DFT results

Compound, Space group, Functional, Electron band mass [m₀]
Cs2Rb3AuP2, P63/mmc, r²SCAN+rVV10, 0.37
Na₃PmAc₂Te₆, C2/m, r²SCAN+rVV10, 0.47